DFT results

r2SCAN+D3(BJ) run on TiCl2 (Fmm2), -0.5% biaxial strain in the (010) plane finished: energy relative to the unstrained cell = 0.546 meV/atom, mean in-plane stress, positive in tension = -0.921 GPa
MEAM (force field) run on orthorhombic Mn3FeCo2Ni6 (Pmm2, #25), biaxial ε∥ = +2%, (001) plane finished: energy relative to the unstrained cell = 8.525 meV/atom, mean in-plane stress, positive in tension = 5.890 GPa
MACE-MPA-0 (machine-learned potential) run on trigonal InTe2 (P-3m1, #164), biaxial ε∥ = +1%, (10-10) plane (remark: doubtful: this method may have relaxed the cell to another structure than the given one) finished: energy relative to the unstrained cell = -2.724 meV/atom, mean in-plane stress, positive in tension = -0.137 GPa
DFT-PBEsol run on Ga6AlN3As4 (Imm2), +3.38% shear strain between [010] and [001] finished: energy relative to the unstrained cell = 3.699 meV/atom, shear stress = 2.043 GPa
PET-OMat-S (machine-learned potential) run on LaLuO3 (P3m1), +0.8% biaxial strain in the (11-20) plane finished: energy relative to the unstrained cell = 0.719 meV/atom, mean in-plane stress, positive in tension = 0.991 GPa
MACE-MPA-0 (machine-learned potential) run on monoclinic Rh3Ni7 (C2/m, #12), biaxial ε∥ = -1%, (100) plane finished: energy relative to the unstrained cell = 2.984 meV/atom, mean in-plane stress, positive in tension = -4.009 GPa
DFT-r2SCAN run on tetragonal CdHg4Se5 (I-4, #82), -4.5% (001) biaxial strain, out-of-plane dimension fixed finished: energy relative to the unstrained cell = 44.83 meV/atom, mean in-plane stress, positive in tension = -5.895 GPa
SevenNet-l3i5+D3(BJ) (machine-learned potential) run on monoclinic In2Ga4SeS5 (Cm, #8), shear strain of +5.4% between the [010] and [100] directions finished: energy relative to the unstrained cell = 2.187 meV/atom, shear stress = 0.544 GPa